Computed values

Compound & System & Method & Remark & Transition level above valence band of 4H-SiC (+1/0) [eV] \\
\hline
interstitial H near the interface of SiO$_2$ with the ±c faces of 4H-SiC & 1.5 Å into the amorphous SiO2 from interface 2, the C face, (000-1), of 4H-SiC against SiO2, bonded to 2 O at charge +1, bonded to 1 O at charge -1 & TASK & one site in one model; a metastable level in HSE06; the H stays a proton, with its electrons on the stack's own atoms; the same calculation in HSE06 missed its lab check & 1.59 \\